Simulation summary

Compound, Symmetry, Theory, Remark, ΔH_f [eV/atom]
Mo4InSe8, F-43m, DFT-PBEsol, -, -0.58
InAl2Sb2As, Imm2, DFT-PBE, doubtful: it includes the strain energy of another functional's geometry, -0.23
CoMo2RuTa4, R-3m, DFT (r2SCAN), doubtful: it includes the strain energy of another functional's geometry, -0.28
Mg4HfTiO8, P2221, DFT-PBEsol, -, -3.07